r²SCAN and HSE06 predicts that Ba<sub>2</sub>CrNbS<sub>6</sub> (space group #12) has an optical permittivity ε<sub>opt</sub> of 8.93, an ε<sub>ion</sub> of 35.2, a refractive index of 2.99, a n<sub>max</sub> − n<sub>min</sub> of 0.255, a reflectivity below the band gap of 0.248 and an electronic polarisability of 40.0 Å³ per formula unit.